Computed values

ZrS2 (space group P-3m1) by r²SCAN+rVV10 -> area-normalized exfoliation energy 17.8 meV/Å^2, E_exfoliation 69 meV/atom, single-layer ionisation potential 6.79 eV, electron affinity of the monolayer 5.27 eV
RbFe2I8 (space group C2/m) by r²SCAN+U+rVV10 -> area-normalized exfoliation energy 8.0 meV/Å^2, E_exfoliation 63 meV/atom, single-layer ionisation potential 6.55 eV
monoclinic In2TeSe2 (space group C2/m, monoclinic) by r²SCAN+rVV10 -> area-normalized exfoliation energy 16.6 meV/Å^2, E_exfoliation 47 meV/atom, single-layer ionisation potential 5.57 eV
Ba4NiPd (space group C2/c) by r²SCAN+rVV10 -> area-normalized exfoliation energy 36.5 meV/Å^2, E_exfoliation 174 meV/atom, density of states D(EF) of the free-standing layer 0.61 per eV per atom, Φ_monolayer 2.36 eV, vertical distance between the top and bottom atoms of a layer 6.78 angstrom
Sn2Cl3F (space group C2/m) by r²SCAN+rVV10 -> area-normalized exfoliation energy 16.3 meV/Å^2, E_exfoliation 44 meV/atom, single-layer ionisation potential 6.93 eV
monoclinic CIPS (space group Cc, monoclinic) by r²SCAN+rVV10 -> area-normalized exfoliation energy 18.0 meV/Å^2, E_exfoliation 58 meV/atom, electrostatic potential step across the monolayer 0.49 eV, vertical distance between the top and bottom atoms of a layer 3.36 angstrom, monolayer strain on release from the crystal 0.0 %
GeIrSe4 (space group C2/m) by r²SCAN+rVV10 -> area-normalized exfoliation energy 25.3 meV/Å^2, E_exfoliation 98 meV/atom, exfoliation energy from a more stable stacking 31.8 meV/Å^2, density of states D(EF) of the free-standing layer 0.76 per eV per atom, Φ_monolayer 5.90 eV
rhombohedral boron nitride (space group R3m, rhombohedral) by r²SCAN+rVV10 -> area-normalized exfoliation energy 22.1 meV/Å^2, E_exfoliation 60 meV/atom, single-layer ionisation potential 6.04 eV, electron affinity of the monolayer 0.84 eV